Compound & Symmetry & Theory & First-shell ⟨d⟩ at the Ir site [Å] \\
\hline
ZrIr$_{3}$Ge$_{4}$ & Pm & r²SCAN & 2.728 \\